## orthorhombic BiSbSc2 (Pbcm), (0 1 0) slab, 3.6 Å thick film
r2SCAN+SOC results
calculated band gap: 0.4 eV